{"formula": "a-Sn-Ga-In-O (cation ratio Sn:Ga:In = 71:15:14)", "xc": "r2SCAN+rVV10", "remark": "a learned potential made the glass", "Cahill minimum lattice thermal conductivity at 300 K [W/m-K]": 0.98, "high-temperature minimum thermal conductivity (Cahill model) [W/m-K]": 1.1, "longitudinal acoustic (LA) sound velocity vLA [km/s]": 5.31, "shear wave velocity [km/s]": 2.74}